First-principles data

crystal	case	functional	remark	core-level Ru 3d5/2 binding-energy shift (relative to the substrate's own line) [eV]
clean RuAl(110)	surface Ru atom (bonded to 6 Al and 4 Ru, and to Ti of the adsorbate; 0.1 Å below the adsorbate-free surface's top heavy atom) beside intact adsorbed Ti(OMe)4, coverage = 1.00/nm2	RPBE ΔSCF on r2SCAN+rVV10 geometries	its lab check passed, but had no case like this	0.13